Calculated properties

compound  space group  system  functional  distance from W to its nearest atom (at the core, charge 0) [Å]  Löwdin charge of W (at the core, charge 0) [e]  distance of its best site from the core's centre (charge 0) [Å]  excess Voronoi volume of its best site in the clean core (charge 0) [%]
silicon  #227  W on Si's site at the Frank partial of interstitial type, Burgers vector 1/3⟨111⟩, line along ⟨110⟩, fault plane (111), core structure: 5/7 ring, with every atom fourfold, one defect per 15.4 Å of line  DFT (r2SCAN)  2.36  0.28  2.5  4.7